First-principles data

Task: estimate the DFT-HSE06 result for a Hᵢ-Ti(Al) pair in wurtzite AlN in P6₃mc, #186 (charge -2, spin 1, about Cs symmetry, nucleus: Al with 4 N at 1.82 to 1.91 Å, 3.07 Å from the atom with the most spin, mean of 2 alike) (remark: the isotropic part lacks core polarization).
Answer: isotropic ²⁷Al HFCC 10.8 MHz and b(²⁷Al) = (A∥ − A_iso)/2 0.59 MHz

Q: What does PBEsol on HSE06 geometries give for the point defect Co(Al) in corundum (Al₂O₃) (charge +1, spin 1/2, about C3 symmetry, nucleus: Al with 6 O at 1.84 to 1.98 Å, 2.8 Å from the atom with the most spin, mean of 3 alike) (remark: the isotropic part lacks core polarization)?
A: The isotropic ²⁷Al HFCC is 3.83 MHz and the b(²⁷Al) = (A∥ − A_iso)/2 is 1.13 MHz.